Simulation summary

r2SCAN+rVV10 run on Cr(110) on TaN-ended TaN(0001) (ε-TaN structure) finished: W_sep = 3.56 J m-2, adhesion work (no more than twice the surface energy of the metal) = 3.56 J m-2, θ_c = 82 deg, vertical distance across the interface = 1.74 Å
r2SCAN+rVV10 with HSE06 band edges run on KHoS₂(0001) [R3̄m] covered by InGaO₃(101̄0) [P6₃/mmc] (remark: 4f levels left out) finished: VBO (InGaO₃ − KHoS₂) = -2.73 eV, CBO (InGaO₃ − KHoS₂) = -2.61 eV